Calculated properties

Ge [P43212] by Tersoff (force field) -> energy relative to the diamond cubic phase 484.7 meV atom⁻¹
lonsdaleite (carbon), initial structure: lonsdaleite by RPA@r2SCAN -> energy relative to the diamond cubic phase 30.91 meV atom⁻¹